Calculations on the band of the symmetric Ge-H stretch of GeH3 bonded to Si (2 modes per cell) at the reacting site after the step Ge2H6(g) → GeH3* + GeH3* (at two neighbouring top atoms (bare Si and bare Si)) on otherwise H-saturated Si(111) surface (1.2 nm² cell) with r²SCAN+rVV10 (remark: the product may have lower forms) yield a mean internuclear distance r of the bonds taking part in the stretch of 1.530 Å and a k∥ (Cartesian, interatomic, along the bond) of 15.6 eV/Å².
Calculations on a vacancy on the Pd sublattice at the Si-terminated (011) surface of MnP-type PdSi (ideal cut, lowest-energy termination) with r2SCAN meta-GGA (remark: this method missed its lab check on pure metals' adatoms; its lowest form is Si vacancy plus Si on Pd's site; a lower path may exist; this ideal face wouldn't be stable in equilibrium) yield a migration energy Em for motion along [100] of 1.18 eV, a diffusion activation energy Q = E_f + Em along [100], stoichiometric crystal at 300 °C of 1.42 eV, an energy of the saddle point for diffusion in the [100] direction with respect to the unreconstructed defect of 0.96 eV, a migration barrier across [100] of 0.99 eV, an activation energy for diffusion perpendicular to [100] (formation + migration), stoichiometric crystal at 300 °C of 1.23 eV and an E_saddle (⊥ [100], relative to the unreconstructed defect) of 0.77 eV.
With DFT-LDA, we obtain for polar orthorhombic HfO2 (space group 29) with cation-site Er at 6.25% and compensating O vacancies on 1.56% of the O sublattice ((111) film at -2% biaxial strain, one quasi-random Hf30Er2O63 cell, uniform polarization reversal with oxygen crossing the cation planes, through Pbcm) (remark: the same calculation in r2SCAN+rVV10 missed its lab check; real films switch at far lower fields) an intrinsic coercive field for forward switching, from the steepest slope of the energy path of 17.9 MV/cm and a theoretical intrinsic coercivity from the steepest slope of the polarization-reversal path, backward of 17.1 MV/cm.
With RPBE//rev-vdW-DF2, we obtain for cleavage of AlI3* into AlI2* and I* on Al3Sc(111) with Al/Sc termination and 3.0 preadsorbed Cp per nm² (2.03 nm² cell) (remark: may include a further rebuilding of the surface; it binds differently on the clean surface; the clean surface's cell may differ in width) a change in transition-state energy from the clean surface, with both energies relative to the gas of 1.47 eV.
With G0W0@ωB97X-D3(BJ)//ωB97X-D3(BJ), we obtain for gaseous PH2(SiMe3) (name: (trimethylsilyl)phosphine) an IE of occupied level 1, numbered from the top with degenerate levels merged of 9.3 eV, an IE of occupied level 2, numbered from the top with degenerate levels merged of 10.8 eV, an IE of occupied level 3, numbered from the top with degenerate levels merged of 11.1 eV, an IE of occupied level 4, numbered from the top with degenerate levels merged of 11.5 eV, an IE of occupied level 5, numbered from the top with degenerate levels merged of 13.2 eV and an IE of occupied level 6, numbered from the top with degenerate levels merged of 13.7 eV.
With ωB97M(2) with measured sublimation enthalpies and rev-vdW-DF2's formation energy of the solid, we obtain for the reaction Al(CH3CH(CH2)CH3)3(g) + RuCp2(g) → RuAl(s) + 23/8 CH3C(CH2)CH3(g) + 7/2 CH3CCH(g) (remark: the same calculation in ωB97M-V missed its lab check) a reaction enthalpy at 298 K of 5.67 eV.
With G0W0@ωB97X-D3(BJ)//ωB97X-D3(BJ), we obtain for gaseous SiMe2(NEt2) (name: (diethylamido)dimethylsilicon) (remark: not checked against measurements) an IE of occupied level 13, numbered from the top with degenerate levels merged of 14.9 eV, an IE of occupied level 14, numbered from the top with degenerate levels merged of 15.1 eV, an IE of occupied level 15, numbered from the top with degenerate levels merged of 16.0 eV, an IE of occupied level 16, numbered from the top with degenerate levels merged of 16.9 eV, an IE of occupied level 17, numbered from the top with degenerate levels merged of 19.3 eV and an IE of occupied level 18, numbered from the top with degenerate levels merged of 20.8 eV.
With r²SCAN on r²SCAN+rVV10 geometries, we obtain for a Zr atom (in C7H11NZr; bonded to N and 5 C, and to 3 O of the surface) of the adsorbed product of the step O-H* + O-Zr(C5H5)(NMe2)2* → (O)2Zr(C5H5)(NMe2)* + HNMe2 (earlier: ZrCp(NMe2)3 binds at O-H and loses NMe2 as HNMe2) on hydroxylated h-La2O3(0001) with 10.0 OH nm⁻² (coverage 0.83 per nm²) (remark: one of several forms of this termination; the surface is metastable, as it has a lower form; the product may have lower forms; a little less sure, as it converged slowly) a Zr Bader charge (core-hole state, incl. hole charge) of 2.40 e and a ΔN_Bader of the adsorbate (core-hole state minus ground state, overestimates charge transfer) of 0.55.
Calculations on a Si substitutional on Ga next to a Be substitutional on Ga in monoclinic gallia (charge 0, at a 4-fold site of Ga, C1 symmetry, local vibrational mode: the 2nd highest of 4) with PBEsol at r²SCAN's lattice (remark: its lab check passed, but had no case like this) yield a harmonic vibrational wavenumber of 851 cm-1.
Calculations on a Mg substitutional on Si next to a B substitutional on Si in α-quartz silicon dioxide (in its lowest form at each charge) with r2SCAN meta-GGA (remark: not checked against measurements) yield an Ω_rel at q = 0 of 0.8 Å³.
Calculations on the etch step (*Ge)SiH2Cl + H2O(g) → *GeH + SiH2Cl(OH)(g) (H2O breaking the last Si-Ge back bond) on hydrogen-terminated germanium (111) with one Ge-H bond per top-layer atom (1.25 nm² cell) with HSE06-D3(BJ)//r²SCAN+rVV10 (remark: its k-points omit Γ, so the gap may be too wide) yield a lowest unoccupied eigenvalue of the reacted slab, referenced to the vacuum level, with no gas-phase products present of -3.05 eV.
Calculations on vacancy-mediated migration of Ta in vanadium mononitride in P-6m2, hexagonal (on V's site, paired with a vacancy of V) with r2SCAN meta-GGA yield a Q_Bader(Ta), lowest-energy state of 2.03 e, a local magnetic moment on Ta in the most stable configuration of 0 μ_B, a ground-state relaxation volume of 2.6 Å³ and a shortest Ta-N distance in the lowest-energy state of 2.07 Å.
Calculations on an H that isn't a hydroxyl's at an O vacancy holding one H (charge 0; with one electron trapped on metals) in amorphous In-Ga-Zn-O (In:Ga:Zn = 1:4:1) with LAK on r²SCAN geometries (remark: not checked against measurements; a learned potential made the glass; such forms are almost never the stable ones; most sites may ionize in a larger cell; some sites aren't minima in HSE06; some sites have a separate and much higher structure than the next lower charge's) yield an A_iso(¹H) (avg. of 21 sites) of 71 MHz, a minimum isotropic ¹H hyperfine coupling constant over 21 sites of -43 MHz, a ¹H Fermi contact hyperfine coupling (highest of 21 sites) of 593 MHz, a ¹H isotropic hyperfine coupling (A_iso) scatter (1σ, N = 21 sites) of 139 MHz, a ¹H isotropic hyperfine interaction, mean for the 4 sites bonded to 1 Ga of 35 MHz and a ¹H isotropic hyperfine interaction, mean for the 9 sites bonded to 2 Ga of 87 MHz.
Calculations on vacancy-mediated migration of Zr in rhodium monosilicide in Pnma, orthorhombic (on Rh's site, paired with a vacancy of Rh, axes b < a < c) with r2SCAN meta-GGA (remark: not checked against measurements; an upper bound; activation energies built on it missed their lab check) yield a migration barrier Em (∥ [010]) of 2.72 eV, an upper bound on the migration barrier within the (001) plane of 2.93 eV, an upper bound on the 3D migration barrier of 3.71 eV and an E_saddle,max (solute hops) − E_min (solute–vacancy pair) of 1.02 eV.
With r2SCAN meta-GGA, we obtain for an Ag substitutional on Zr in orthorhombic lead zirconium oxide (remark: the spin is unsure) an unpaired electron number in the q = +1 state of 0.0, an unpaired electron number in the q = 0 state of 1, an unpaired electron number in the q = -2 state of 1, an unpaired electron number in the q = -3 state of 0.0, a local magnetic moment on the Ag atom in charge state 0, within its PAW sphere of 0.32 μ_B and a local magnetic moment on the Ag atom in charge state -2, within its PAW sphere of 0.46 μ_B.
With r2SCAN meta-GGA, we obtain for one excess Mn atom in methyl-terminated silicate glass (SiCOH) having 2 methyl groups per 3 Si atoms (Fermi level at mid-gap) (remark: not checked against measurements; the glass is a bond-switching model; a higher charge may be more stable; no lower charge was tried) a preferred charge state of 0.00 e.
With PBEsol ΔSCF on HSE06 geometries, we obtain for a Hf atom (bonded to 7 O at 2.03 to 2.30 Å; bonded to the added O; 3.2 Å into the amorphous HfO2 from the interface) at interstitial O (charge -2; 2.7 Å into the amorphous HfO2 from the interface) in a stack of a-HfO2 on a-In3GaZn2O8 (remark: atoms' shifts narrowly missed their lab check; one small model of the interface; includes a wider rearrangement of the stack; atoms move off their sites; the frozen core made Hf's shifts 21% too large in test molecules) a Hf 4f BE shift (reference: mean peak position inside the amorphous HfO2, defect absent) of -0.19 eV, a Hf 4f initial-state shift with respect to the average binding energy in the interior of the amorphous HfO2 without the defect of -0.18 eV and a Hf 4f binding energy shift arising from final-state effects, relative to the average line inside the amorphous HfO2 in the absence of the defect of -0.01 eV.
Calculations on the gas-phase formation of Al(CH3S)(CH3)2 and HCl from Al(CH3)2Cl and CH3SH by protonolysis with collision-limit rate theory on PBE0-D3(BJ)//ωB97X-D3(BJ) (remark: the same calculation in ωB97M-V missed its lab check on rates; no saddle was found, and the real rate may be far lower) yield an upper bound on log10(k∞/cm³ molecule⁻¹ s⁻¹) at 100 °C of -18.5, an upper bound on log10(k∞/cm³ molecule⁻¹ s⁻¹) at 200 °C of -16.7, an upper bound on log10(k∞/cm³ molecule⁻¹ s⁻¹) at 300 °C of -15.6 and an upper bound on log10(k∞/cm³ molecule⁻¹ s⁻¹) at 400 °C of -14.8.
Calculations on the oxidative addition of CH4 to Rh(hfac)(CO)2 in the gas phase, giving RhH(hfac)(CH3)(CO)2 (hfac: hexafluoroacetylacetonate) with transition-state theory with Eckart tunneling on r²SCAN-D4//ωB97X-D3(BJ) (remark: the same calculation in ωB97M-V missed its lab check on rates; may be far slower at low pressure) yield a log₁₀[k∞(100 °C)/(cm³ molec⁻¹ s⁻¹)] of -32.8, a log₁₀[k∞(200 °C)/(cm³ molec⁻¹ s⁻¹)] of -28.4, a log₁₀[k∞(300 °C)/(cm³ molec⁻¹ s⁻¹)] of -25.6 and a log₁₀[k∞(400 °C)/(cm³ molec⁻¹ s⁻¹)] of -23.5.
With TASK on r²SCAN geometries, we obtain for In-doped MgZnO2 (Pmc2₁) with 3.12% of the Mg sites replaced by In (6.6×10²⁰ cm⁻³) (ordered alloy, periodic array of neutral dopants, at the undoped r2SCAN lattice, no spin-orbit coupling) (remark: not checked against measurements) an EF − E_CBM of the pure host at equal electron concentration with a homogeneous compensating background charge of 0.691 eV.
Calculations on an S vacancy plus F close to the interface between amorphous HfO2 and a WS2 monolayer (1.5 Å into the monolayer WS2 from interface 1) with TASK (remark: one site in one model; one charge is only metastable; includes a wider rearrangement of the stack; its depth differs with its charge; the same calculation in HSE06 missed its lab check) yield a (0/-2) charge transition level above the VBM of monolayer WS2 of 1.83 eV and a (-2/-3) charge transition level above the VBM of monolayer WS2 of 2.09 eV.
Calculations on CH3O* on Rh(111) at an acac precoverage of 1.3 nm⁻² (1.57 nm² cell, acac: acetylacetonate) with RPBE//rev-vdW-DF2 (remark: the same calculation in rev-vdW-DF2 missed its lab check on clean surfaces; the clean surface's cell may differ in width) yield a ΔE_ads relative to the clean surface (positive = weaker adsorption) of 0.13 eV.
With r²SCAN+rVV10, we obtain for the ligand transfer F* + AlH(CH3)2 → H* + AlF(CH3)2, which hands H to a top Al atom (originally bonded to 5 F) on α-AlF3(01-12) at its fivefold-coordinated site (1.92 nm² cell) (remark: this method missed its lab check on barriers; a lower path may exist; the saddle may be that of another motion) an intrinsic barrier from the adsorbed state of 2.15 eV, a transition-state energy relative to the separated reactants of -0.40 eV, a reverse barrier height referenced to the adsorbed products of 1.70 eV and a largest cumulative energy rise from any state to a later one on the reaction and desorption pathway of 2.97 eV.
Calculations on Cr on Si's site in Si2N2O in Cmc21 (charge 0, spin 1, about C1 symmetry, nucleus: N with 2 Si at 1.71 to 1.72 Å and 1 Cr at 1.82 Å, 1.82 Å from the atom with the most spin) with HSE06 hybrid DFT yield a ¹⁴N principal hyperfine coupling constant (smallest in magnitude) of -5.06 MHz, a ¹⁴N HFC principal value Aii (second largest in magnitude) of -5.23 MHz, an A(¹⁴N) principal value (largest in magnitude) of -7.02 MHz and a part of the ¹⁴N hyperfine constant a_iso due to core-electron spin polarization of 0.48 MHz.